r2SCAN+U gives Cr2FeFrO8 (P-3, trigonal) an in-plane (ab) electron effective mass of 2.0 m₀.
DFT (r2SCAN) gives Mg2Ca2As2O (I4/mmm, tetragonal) a DOS effective mass m_d* of the conduction band of 0.35 m₀, a N_c at 300 K of 5.3e+18 per cm³, a spacing of the two lowest CBs of 0.89 eV, a hole effective mass m_h* of 0.57 m₀, a valence-band density-of-states effective mass of 1.7 m₀ and an effective density of states for holes at T = 300 K of 5.4e+19 per cm³.
DFT (r2SCAN) predicts that MnFeSn4 (I422) has an unsigned on-site spin magnetic moment (Mn, w/ SOC) of 3.42 Bohr magnetons and an unsigned on-site spin magnetic moment (Fe, w/ SOC) of 2.64 Bohr magnetons.
DFT (r2SCAN) predicts that Ru4V3Si (R-3m, rhombohedral) has a log-log slope of magnetic moment versus volume of 4.24 and a bulk modulus B of 266 GPa.
DFT (r2SCAN) predicts that HfTiP2 (P-3m1) has an abs(C_Q) for Ti of 10.8 MHz and a highest ν_NQR(Ti) of 2.31 MHz.
r2SCAN+rVV10 gives InPbTlBr6 (P-31c, trigonal) an occupation n_6s per Tl atom of 2.0, a centroid of the occupied Tl 6s PDOS (E_VBM = 0) of -3.41 eV, an occupation n_6p per Tl atom of 0.8, an occupation n_6s per Pb atom of 2.0, a centroid of the occupied Pb 6s PDOS (E_VBM = 0) of -6.51 eV and an occupation n_6p per Pb atom of 1.3.
DFT (r2SCAN) predicts that Cu6CaAs2 (P4/mmm, tetragonal) has a mean Bader basin volume V_Bader of Ca of 14.1 Å3, a mean Bader basin volume V_Bader of Cu of 12.5 Å3 and a mean Bader basin volume V_Bader of As of 23.7 Å3.
DFT (r2SCAN) predicts that RhEuSi3 (I4mm, tetragonal) has a europium 5d density of states at the Fermi energy per eV per europium atom of 0.22, a europium 4f density of states at the Fermi energy per eV per europium atom of 0.94, a rhodium 4d density of states at the Fermi energy per eV per rhodium atom of 0.23 and a silicon 3p density of states at the Fermi energy per eV per silicon atom of 0.18.
DFT (r2SCAN) gives ZnRh3La2Sb4 (P-4m2, tetragonal) a heat of formation of -0.86 eV atom⁻¹.
r2SCAN+U predicts that CoK2F5 (Pmmm, orthorhombic) has a volume per atom of 16.8 A^3/atom.
DFT (r2SCAN) predicts that CuLaAs (P63/mmc, hexagonal) has a heat of formation of -1.06 eV atom⁻¹.
DFT (r2SCAN) gives In2Ni2Sc (P-3m1, trigonal) a d_NN(Ni–In) of 2.58 Å and a d_NN(Sc–Ni) of 2.65 Å.
DFT (r2SCAN) gives Na2VPN4 (I-4) a mean Bader basin volume V_Bader of Na of 8.9 Å3, a mean Bader basin volume V_Bader of V of 8.0 Å3, a mean Bader basin volume V_Bader of P of 3.6 Å3 and a mean Bader basin volume V_Bader of N of 17.4 Å3.
DFT (r2SCAN) gives Ga2Ir2CoMnTi2 (P-4m2, tetragonal) a 400–700 nm absorption cross section per volume of a sphere in water in the small-particle limit of 7.9 μm²/μm³ and a 700–1350 nm absorption cross section per volume of a sphere in water in the small-particle limit of 4.6 μm²/μm³.
DFT (r2SCAN) gives A15 InNb3 a 450 nm reflectance of 58 %, a 550 nm reflectance of 57 %, a 633 nm reflectance of 63 % and a 650 nm reflectance of 63 %.
DFT (r2SCAN) gives AlNi5Y12 (Immm, orthorhombic) an occupation n_4d per Y atom of 2.1, a centre of gravity of the occupied Y 4d states with respect to the Fermi energy of -1.49 eV, an occupation n_3d per Ni atom of 8.9, a centre of gravity of the occupied Ni 3d states with respect to the Fermi energy of -2.04 eV, an occupation n_3p per Al atom of 2.7 and a centre of gravity of the occupied Al 3p states with respect to the Fermi energy of -1.46 eV.